DFT results

Formula & Space group & Functional & net spin moment [μ_B/atom] \\
\hline
Ti$_{3}$AlGa intermetallic & Cm & DFT-r2SCAN & 0.25 \\